First-principles data

Q: What does GGA-PBEsol give for Ca2Cl3Br in P-6m2?
A: The E$_{form}$ is -2.20 eV/atom.

Q: What does r2SCAN+rVV10 give for Ca$_{2}$SnPbO$_{6}$ in Fm$\bar{3}$m (remark: doubtful: it includes the strain energy of another functional's geometry)?
A: The E$_{form}$ is -2.07 eV/atom.